DFT results

| Compound | Space group | Case | Functional | Remark | Result | expt. |
|---|---|---|---|---|---|---|
| PrLaN2 | P3m1 | compare: mixture | GGA-PBEsol | 4f levels left out | GGA-PBEsol atomic volume 20.78 Å³ per atom; E_form at the PBEsol level -1.306 eV atom⁻¹ | - |
| TaAg2KS4 | I-42m | - | r²SCAN | - | atomic volume 25.1 Å³ per atom | - |
| ZrCoGa | Pnma | - | GGA-PBE | - | formation energy from the elements -0.54 eV atom⁻¹ | - |
| RbBiSiS4 | P21/c | - | r2SCAN+rVV10 | - | mass density 4.08 g/cc; signed distance to the hull of all other phases (positive above) -24 meV atom⁻¹; E_coh per atom 3.87 eV atom⁻¹ | RbBiSiS4 (monoclinic): density = 4.015 g/cm³ (153 K, X-ray density) |
| Mo2TiH6 | Immm | - | r²SCAN | - | formation energy from the elements -0.14 eV atom⁻¹ | - |
| Ga2Ni2VTi | P63/mmc | - | GGA-PBE | - | formation energy from the elements -0.40 eV atom⁻¹ | - |
| Li7P5 | I-42m | - | r²SCAN | - | magnetic moment per atom 0.00 μB/atom | - |
| Os2CoV3Ta2 | Pm | - | r²SCAN | - | largest local moment 1.27 μ_B; magnetization 0.00 T; magnitude of the spin polarisation P at the Fermi energy 0.0 %; E(lowest non-FM order) − E(FM) -17 meV per magnetic atom | - |